DFT results

hybrid DFT (HSE06) predicts that SrCaSn2O6 [Amm2, no. 38] has an average distance between Sr and its 8 nearest neighbours of 2.578 angstrom.